* interface of AlAs1−xSbx (x = 0.3125) with AlP1−xSbx (x = 0.5) on a (001) AlAs0.6875Sb0.3125 substrate: HSE06 with spin–orbit coupling (remark: the electron barrier from the first layer into the second and hole barrier from the first layer into the second missed their lab checks) electron barrier from the first layer into the second -0.094 eV
* triclinic strontium tetraphosphate in No. 2, holes in the valence band: HSE06 with spin–orbit coupling (remark: The holes are so heavy that they may hop rather than move in bands, which the calculation assumes) Seebeck coefficient at 300 K (doping 1e+21 per cm³) 115 μV/K
* TiRhAs in F-43m, electrons: HSE06 with spin–orbit coupling Seebeck coefficient at 600 K (doping 1e+18 per cm³) -767 μV/K, Seebeck coefficient at 600 K (doping 1e+19 per cm³) -569 μV/K, Seebeck coefficient at 600 K (doping 1e+20 per cm³) -378 μV/K, Seebeck coefficient at 600 K (doping 1e+21 per cm³) -222 μV/K
* monoclinic CsEu2F7 in No. 12: r2SCAN meta-GGA formation energy -3.78 eV/atom
* silicon-nitrogen-oxygen glass (40 at.% Si, 40 at.% N and 20 at.% O), O vacancy, avg. over sites: r2SCAN meta-GGA (remark: the same calculation in HSE06 failed its lab check in oxides; a learned potential made the glass) transition level above valence band (+2/+1) -0.04 eV, transition level above valence band (+2/0) 0.08 eV
* beta-silicon carbide, B interstitial: r²SCAN with HSE06 band edges (remark: further charges may be stable) zero phonon line (hole capture at charge +2) 1.39 eV
* orthorhombic Sc3SiN in No. 63: r2SCAN meta-GGA formation energy -1.24 eV/atom
* HgInUCl6 in P-31c: r²SCAN+rVV10 field gradient Vzz (Hg) 2.14 ×10²¹ V/m², field gradient's asymmetry (Hg) 0.01, quadrupole coupling size (Hg) 20.1 MHz, highest NQR line (Hg) 10.0 MHz
* TlAgRhF6 in P312: r2SCAN meta-GGA effective density of valence states at 300 K 9.9e+20 per cm³, distance to the valence top of the other spin 0.12 eV
* Y2Co17 in R-3m: r²SCAN with spin–orbit coupling magnetic anisotropy constant 0.29 MJ/m³, magnetic anisotropy energy 0.025 meV per magnetic atom; vs experiment: magnetic anisotropy constant = -0.34 MJ/m³ (Th2Zn17 type)
* SrO2 in C2/c, holes: HSE06 with spin–orbit coupling highest power factor over relaxation time (600 K) 39 ×10¹⁰ W/(m K² s), highest power factor over relaxation time (900 K) 40 ×10¹⁰ W/(m K² s)
* cubic ZrCoIrIn in No. 216: r²SCAN with spin–orbit coupling orbital moments (spins along c, Co) 0.044 μB, orbital moments (spins along c, Ir) 0.036 μB, orbital moments (spins along a, Co) 0.046 μB, orbital moments (spins along a, Ir) 0.017 μB
* MnAsF2 in P21/m: r²SCAN+U+rVV10 mean electron effective mass 0.51 m_e
* Pm-3m Ti3InN(110) on P-3m1 CaMg2Bi2(0001): r²SCAN+rVV10 with HSE06 band edges (remark: this method failed a lab check: a barrier's change between two metals on one substrate) hole barrier 0.17 eV
* monoclinic Dy(OH)2Cl in No. 11, temp. 300 K: r²SCAN+rVV10 median free path (heat carriers) 22 nm
* tetragonal YFeGe3 in No. 107: r²SCAN with spin–orbit coupling orbital moments (spins along c, Y) -0.003 μB, orbital moments (spins along c, Fe) 0.015 μB, orbital moments (spins along a, Y) -0.007 μB, orbital moments (spins along a, Fe) 0.043 μB
* monoclinic Pd4Pt3Au in No. 12, recoil-free γ-ray resonance absorption by gold-197: r2SCAN meta-GGA quadrupole splitting (Au) -0.07 mm/s, field gradient Vzz (Au) -0.65 ×10²¹ V/m², field gradient's asymmetry (Au) 0.14
* hexagonal Nb2MnAl3 in No. 194: r²SCAN with spin–orbit coupling orbital moments (spins along c, Mn) 0.020 μB, orbital moments (spins along a, Mn) 0.030 μB
* tetragonal zinc tin antimonide in No. 122, Nb replacing Sn: HSE06 hybrid DFT transition level above valence band (0/-1) 0.21 eV, transition level below conduction band (0/-1) 0.36 eV
* cubic Sm3Ga in No. 221: r2SCAN meta-GGA formation energy -0.29 eV/atom
* monoclinic La4IrPtI2 in No. 10, recoil-free γ-ray resonance absorption by iridium-193: r²SCAN+rVV10 quadrupole splitting (Ir) -2.64 mm/s, field gradient Vzz (Ir) -15.3 ×10²¹ V/m², field gradient's asymmetry (Ir) 0.85
* tetragonal BaIr2GeB in No. 107, recoil-free γ-ray resonance absorption by iridium-193: r2SCAN meta-GGA quadrupole splitting (Ir) 4.33 mm/s, field gradient Vzz (Ir) 27.1 ×10²¹ V/m², field gradient's asymmetry (Ir) 0.46
* CaMg14NiO16 in Pmmm: r2SCAN meta-GGA slowest magnon speed 0.58 km/s
* triclinic Co2Ni5Ir2 in No. 2: r2SCAN meta-GGA field gradient's asymmetry (Co) 0.43, field gradient Vzz (Ir) 1.71 ×10²¹ V/m², field gradient's asymmetry (Ir) 0.32